Computed values

1T-HfS2 monolayer, free-standing, with adjacent upper-face and lower-face S vacancies at minimum separation and one Fe atom was studied in HSE06+rVV10 on r²SCAN+rVV10 geometries (remark: the same calculation in r2SCAN+rVV10 missed its lab check), where its energy relative to the free atom (at the transition state for passing through) equals -1.74 eV and its energy relative to an adatom on the pristine sheet (at the transition state for passing through) equals 0.94 eV.

one V atom on free-standing monolayer 1H-MoS2 with Re in place of one Mo was studied in RPBE on r²SCAN+rVV10 geometries (remark: the same calculation in r2SCAN+rVV10 missed its lab check), where its energy relative to the free atom (at the transition state for passing through) equals -1.03 eV and its energy relative to an adatom on the pristine sheet (at the transition state for passing through) equals 0.99 eV.

Within HSE06-D3(BJ) on r²SCAN+rVV10 geometries, single F atom on free-standing 1L h-BN with a 21.8° 5–7 tilt grain boundary and N–N bonds (side-asymmetric relaxed defect, upper side defined by convention) (remark: r2SCAN+rVV10 missed the one such barrier measured; bonds of the sheet break open; partly strain, at r2SCAN+rVV10's lattice constant) is found to have an energy relative to the free atom (at the transition state for passing through) of 1.55 eV, an energy relative to ½ F2 (at the transition state for passing through) of 2.31 eV and an energy relative to an adatom on the pristine sheet (at the transition state for passing through) of 2.64 eV.

Within r²SCAN+rVV10, one Se guest atom on a free-standing graphene sheet with a one-ring, six-atom pore whose 6 pore-edge carbons each hold one H (remark: not checked against measurements; roughly relaxed, and needn't be a minimum or a saddle) is found to have an energy relative to the free atom (held at the neck of the widest channel) of 2.30 eV.

single Ca atom on suspended single-layer GaS with one V_S in the top face was studied in r²SCAN+rVV10 (remark: this method missed its lab check), where its energy relative to the free atom (at the transition state for passing through) equals -1.04 eV, its energy relative to bulk Ca (at the transition state for passing through) equals 1.19 eV and its energy relative to an adatom on the pristine sheet (at the transition state for passing through) equals 0.76 eV.

Within HSE06-D3(BJ) on r²SCAN+rVV10 geometries, one Se atom on free-standing monolayer h-BN with a 21.8° tilt boundary of pentagons and heptagons, with B-B bonds (the relaxed defect's two sides differ, and one is called the upper) (remark: r2SCAN+rVV10 missed the one such barrier measured; bonds of the sheet break open; partly strain, at r2SCAN+rVV10's lattice constant) is found to have an energy relative to the free atom (at the transition state for passing through) of 3.19 eV and an energy relative to an adatom on the pristine sheet (at the transition state for passing through) of 3.67 eV.

a lone H atom on free-standing graphene missing two adjacent carbon atoms was studied in RPBE-D3(0) on r²SCAN+rVV10 geometries (remark: r2SCAN+rVV10 missed the one such barrier measured; partly strain, at r2SCAN+rVV10's lattice constant), where its energy relative to the free atom (at the transition state for passing through) equals -2.07 eV, its energy relative to ½ H2 (at the transition state for passing through) equals 0.22 eV and its energy relative to an adatom on the pristine sheet (at the transition state for passing through) equals -1.24 eV.

Within RPBE-D3(0) on r²SCAN+rVV10 geometries, one Si atom on free-standing monolayer h-BN with a four-atom hole (one N and its three neighbours) whose 6 rim atoms each carry one H (remark: r2SCAN+rVV10 missed the one such barrier measured; partly strain, at r2SCAN+rVV10's lattice constant) is found to have an energy relative to the free atom (at the transition state for passing through) of 0.49 eV and an energy relative to an adatom on the pristine sheet (at the transition state for passing through) of 1.15 eV.

single Hf atom on Se-deficient freestanding monolayer 1T-HfSe2, one Se atom removed from the top surface was studied in rev-vdW-DF2 on r²SCAN+rVV10 geometries (remark: the same calculation in r2SCAN+rVV10 missed its lab check; may not be converged), where its energy relative to the free atom (at the transition state for passing through) equals -3.28 eV and its energy relative to an adatom on the pristine sheet (at the transition state for passing through) equals 1.40 eV.

one N atom on free-standing monolayer 1H-WS2 with two S vacancies, one in each face and as close as they can be was studied in HSE06-D3(BJ) on r²SCAN+rVV10 geometries (remark: r2SCAN+rVV10 missed the one such barrier measured; bonds of the sheet break open; partly strain, at r2SCAN+rVV10's lattice constant), where its energy relative to the free atom (at the transition state for passing through) equals -6.27 eV, its energy relative to ½ N2 (at the transition state for passing through) equals -1.40 eV and its energy relative to an adatom on the pristine sheet (at the transition state for passing through) equals -5.44 eV.

Within HSE06-D3(BJ) on r²SCAN+rVV10 geometries, one F atom on free-standing monolayer 1H-WSe2 with one Se vacancy in the upper face (remark: r2SCAN+rVV10 missed the one such barrier measured; bonds of the sheet break open; partly strain, at r2SCAN+rVV10's lattice constant) is found to have an energy relative to the free atom (at the transition state for passing through) of 1.23 eV, an energy relative to ½ F2 (at the transition state for passing through) of 1.99 eV and an energy relative to an adatom on the pristine sheet (at the transition state for passing through) of 2.49 eV.

Within HSE06+rVV10 on r²SCAN+rVV10 geometries, one W atom on a perfect hexagonal SiO2 bilayer sheet without a substrate (remark: the same calculation in r2SCAN+rVV10 missed its lab check; the top is a crossing of two electronic states) is found to have an energy relative to the free atom (at the transition state for passing through) of 1.05 eV.